| Formula | System | Functional | Remark | Standard deviation of the whole ESR pattern from In, Ga and H hyperfine splittings [mT] | Standard deviation of the whole ESR pattern from In, Ga and H hyperfine splittings (without the nucleus that adds most) [mT] | Participation ratio of the spin (as a share of a cell of about 170 atoms) |
|---|---|---|---|---|---|---|
| reduced-density amorphous InGaZnO₄ (ρ = 5.24 g cm⁻³) | O vacancy (charge +1; the missing O was bonded to 1 In, 1 Ga and 1 Zn; nearest metals In at 2.3 Å, Zn at 2.6 Å, Zn at 2.8 Å, Ga at 2.9 Å and In at 3.1 Å) | LAK on r2SCAN geometries | not checked against measurements; a learned potential made the glass; it may ionize in a larger cell; this form is never the stable one in HSE06 | 537.4 | 20.2 | 0.035 |